DFT results

Calculations on neutral magnesium on the iridium site (14-fold site) in Mg2Ir5B2As [P4/mbm] (40 atoms/cell) with hybrid DFT (HSE06) yield an average DOS within approximately ±0.4 eV of the Fermi level of 0.207 states/eV per atom.

Calculations on a neutral germanium interstitial in Ge2Sb4STe7 [Pm] (28-atom supercell, referenced to the pure elements) with r2SCAN+rVV10 yield a defect formation enthalpy ΔHf of 1.81 eV.

Calculations on an antimony dopant on a selenium site (next to 2 Ta and 1 Zr) in Zr2TaSe6 [P-1] (substituted fraction x = 1/24) with r2SCAN+D3(BJ) yield a substitutional energy of 2.00 eV.

With DFT-PBEsol, we obtain for Pd3Si4 [C2/m] a reflectance R at λ = 589 nm of 53.79 %, a refractive index n (λ = 589 nm) of 3.254, an imaginary part of the refractive index at 589 nm of 3.174 and an imaginary part of the refractive index at 193 nm of 2.200.

With mBEEF, we obtain for In8TeS2Se5 [P3m1] a calculated largest energy gap near the Fermi level of 0.665 eV and a calculated E_LUMO − E_HOMO of 0.665 eV.

With HISS, we obtain for Ti3Cu4Si2(10-10) surface [P-62m] (film thickness 5.2 Å) (remark: doubtful: it includes the strain energy of another functional's geometry) a surface energy per unit area of 2.50 J m⁻².

Calculations on Ru3Ir(100) surface [Imm2] (film thickness 4.1 Å) with DFT (r2SCAN) yield a surface energy per unit area of 3.34 J m⁻².

Calculations on an antimony dopant on a tellurium site (next to 1 Ti and 2 Zr) in HfZr2TiTe8 [P2/m] (substituted fraction x = 1/16) with r2SCAN+D3(BJ) yield a length of lattice vector a of 6.632 Å, a cell length b of 7.861 Å, a c of 6.799 Å, a ⟨d⟩ from the doped site to its 3 NNs of 2.837 Å and a relative change in volume per atom of -1.084 %.

With DFT-PBEsol, we obtain for an indium dopant on a calcium site (site 3 of 3) in monocalcium silicate-walstromite (substituted fraction x = 1/6) a total magnetic moment per cell of 1 Bohr magnetons and a maximum site-projected spin moment of 0.230 Bohr magnetons.

Calculations on In2Al2PAs3 [Cmm2] with hybrid DFT (HSE06) yield a bulk modulus B0 of 70 GPa.

With hybrid DFT (HSE06), we obtain for the (110) surface of Cs2KIrF6 [Fm-3m] (9.6 Å film) a calculated band gap of 3.45 eV.

With AM05+SOC, we obtain for FeAl2 [Fd-3m] an average DOS within approximately ±0.4 eV of the Fermi level of 0.667 states/eV per atom.

Calculations on neutral yttrium on the indium site (site 2 of 2) in CsYIn2Br6 [R3] (30 atoms/cell) with r2SCAN+D3(BJ) yield a total magnetic moment per cell of 2 Bohr magnetons and a maximum site-projected spin moment of 0.507 Bohr magnetons.

Calculations on Te substituting for B in AlB2-type VB2 [P6/mmm] (6.25% Te) with PBEsol+DMFT yield a long-time d-shell moment in the paramagnet (maximum over sites) of 0.238 Bohr magnetons and a largest instantaneous d-electron local moment of 1.830 Bohr magnetons.

With PBEsol+SOC, we obtain for a neutral Mg-on-Bi antisite in Mg6AuBi2 [P-62m] (27-atom cell, from the pure elements) a defect formation enthalpy ΔHf of 1.42 eV.

With r2SCAN+SOC, we obtain for ScTiIr(10-10) surface [P-62m] (film thickness 3.8 Å) a surface energy per unit area of 2.04 J m⁻².

Calculations on Ni3Au2CuSn6 [P-3m1] with DFT-PBEsol yield an average volume per atom of 18.6 Å³/atom.

Calculations on an antimony dopant on a titanium site in tetragonal lead titanium oxide [P4mm] (substituted fraction x = 1/8) with DD-RSH-CAM (remark: doubtful) yield a calculated largest energy gap near the Fermi level of 2.165 eV, a total magnetic moment per cell of 1 Bohr magnetons and a maximum site-projected spin moment of 0.638 Bohr magnetons.

Calculations on Ti4Co7Ge3Si3 [R3m] with DFT (LDA) yield an average DOS within approximately ±0.4 eV of the Fermi level of 0.751 states/eV per atom.

Calculations on a hafnium dopant on a vanadium site in MgCuVO4 [Cmcm] (substituted fraction x = 1/4) with DFT (r2SCAN) yield a length of lattice vector a of 5.747 Å, a cell length b of 8.675 Å, a c of 6.383 Å, a ⟨d⟩ from the doped site to its 4 NNs of 1.938 Å and a relative change in volume per atom of 3.645 %.

Calculations on a film, in (100) orientation, of Ti2Nb3Ru5 (~13 Å slab cut parallel to {211} of the cubic parent structure, with Co occupying the outermost Ru sites) with DFT-PBEsol yield a work function φ of 4.01 eV.

With SevenNet-0 (machine-learned potential), we obtain for In2Al6AsPSb6 [Cm] a heat of formation of -0.21 eV/atom.

Calculations on a (0001) film of Fe7Ni2 (about 7 Å thick ({111} on the underlying cubic axes), with Mn for the outermost Fe) with HISS yield a calculated band gap of 0.00 eV.

With DFT-PBEsol, we obtain for Ga4BP5 [R3m] (remark: without LO-TO splitting) a top zone-centre optical mode of 717 cm-1.